Computed values

1. low-density amorphous structure of InGaZnO4 at 5.24 grams per cubic centimetre, O atom (bonded to 1 In and 2 Zn; to 1 In and 3 Zn without the defect; 3.91 Å from the defect) at interstitial H (charge +1; as a hydroxyl; nearest metals Zn at 2.4 Å, Zn at 2.4 Å, In at 2.7 Å, In at 2.7 Å and In at 2.7 Å): DFT-r2SCAN (remark: such values missed their lab check; a learned potential made the glass) ¹⁷O quadrupole coupling C_Q (eQV_zz/h) 4.18 MHz, EFG asymmetry parameter η 0.19